First-principles data

According to revPBE, orthorhombic Sr2OCl2 (space group Cmmm) has an electron effective mass of 0.66 m0.
According to optB88-vdW, tetragonal Li3PS4 (space group I-42m) has an electron effective mass of 1.03 m0.
At the DFT-PBE level, monoclinic HfO2 (space group P21/c) (+1.6% uniaxial strain along [010]) shows an electron effective mass of 1.27 m0.
At the RPBE level, rhombohedral ordered MgSn0.5Ge0.5O3 (space group R3) shows an electron effective mass of 0.30 m0.